Computed values

With DFT (r2SCAN), we obtain for the (100) surface of RuB2 (space group Pmmn) (5.7 Å film) a work function of 5.07 eV.

With PET-OMat-S (machine-learned potential), we obtain for a neutral Al vacancy (VAl) (site 2 of 2) in Al₃BN₄ (space group P4̄2m) (+2.4% biaxial (001) strain, 32-atom supercell, elemental reference states) a ΔE_f of 7.65 eV.